Calculated properties

Crystal	Symmetry	Case	Functional	Shortest distance from Ti to the nearest Ti [Å]	Shortest distance from Ti to the nearest Cu [Å]	Shortest distance from Ti to the nearest Al [Å]	Shortest distance from Cu to the nearest Cu [Å]	Shortest distance from Cu to the nearest Al [Å]	Shortest distance from Al to the nearest Al [Å]
tetragonal copper dialuminide (CuAl₂)	I4/mcm	titanium atoms randomly occupying aluminum lattice sites, defect-to-lattice-site ratio 6.2:100, corresponding to 9% of the aluminum positions	PBEsol	2.57	2.58	2.63	2.35	2.42	2.61